First-principles data

We ran r²SCAN+rVV10 on the reaction P-O + H2 → P-H + H-O of one molecule with one P-O bond in P2O5-SiO2 glass with an atomic ratio Si:P of 8:1 (model composition Si32P4O74) (initial state with the molecule next to a single representative bond, d(P–O) = 1.55 Å, ∠P–O–Si = 145°, attacked P bonded to 4 O, leaving O to 1 P + 1 Si) (remark: the glass is a bond-switching model) and found that its r(P_attacked–O_leaving) is 1.55 Å, its d(P–H) between the attacked atom and the attacking atom from the molecule is 3.09 Å, its distance between the molecule's attacking and transferred hydrogen atoms is 0.75 Å and its O(leaving)–H(transferred) distance is 2.58 Å. When the reaction P-O + H2 → P-H + H-O of one molecule with one P-O bond in borophosphosilicate glass with a 3:2:14 molar ratio of boron to phosphorus to silicon (model composition Si28B6P4O75) (final state of the reaction at a single representative bond with d(P–O) = 1.57 Å, ∠P–O–Si = 128°, attacked P bonded to 4 O, leaving O to 1 P + 1 Si) is calculated with r²SCAN+rVV10 (remark: the glass is a bond-switching model), the r(P_attacked–O_leaving) is 2.95 Å, the d(P–H) between the attacked atom and the attacking atom from the molecule is 1.40 Å, the distance between the molecule's attacking and transferred hydrogen atoms is 4.57 Å and the O(leaving)–H(transferred) distance is 0.97 Å.